Simulation summary

We ran GGA-PBEsol on an individual Ta adatom on Cu(111) at +1.5% (tensile) in-plane biaxial strain (remark: the same calculation in r2SCAN+rVV10 missed its lab check on metal adatoms) and found that its atomic adsorption energy with respect to the isolated atom (negative means binding) is -4.619 eV. When an individual Pt atom on the (100) surface of Al is calculated with RPBE (remark: the same calculation in r2SCAN+rVV10 missed its lab check on metal adatoms; the adatom is partly embedded, or the surface buckles under it), the atomic adsorption energy with respect to the isolated atom (negative means binding) is -6.836 eV.